First-principles data

crystal; symmetry; functional; result
intermetallic ScRu3Al2; P-3m1; r2SCAN; "calculated density 7.80 g/cm3; energy relative to competing phases 22 meV/atom; atomization energy per atom 5.66 eV per atom; D(EF) 0.76 per eV per atom"
intermetallic Ti2CuAl3; R-3m; r2SCAN; "calculated density 4.40 g/cm3; energy relative to competing phases -6 meV/atom; atomization energy per atom 4.45 eV per atom; D(EF) 0.40 per eV per atom"
Na2Ti9N12; C2/m; PBEsol; "calculated density 4.36 g/cm3; energy relative to competing phases 54 meV/atom; D(EF) 0.25 per eV per atom"
calcium indium oxide Ca3InO; Pm-3m; r2SCAN; "calculated density 3.63 g/cm3; energy relative to competing phases -2 meV/atom; atomization energy per atom 3.87 eV per atom; D(EF) 0.62 per eV per atom"